Computed values

1. amorphous InGaZnO4 of low density (5.53 g/cm³), In atom (bonded to 5 O; 3.89 Å from the defect) at an O vacancy (charge 0; the missing O was bonded to 1 Ga and 2 Zn; nearest metals Zn at 1.7 Å, Ga at 1.9 Å, Zn at 2.5 Å, Zn at 3.3 Å and Ga at 3.8 Å): HSE06 on r2SCAN geometries (remark: such values missed their lab check, which had only other elements; a learned potential made the glass; it may ionize in a larger cell) ¹¹⁵In C_Q -235 MHz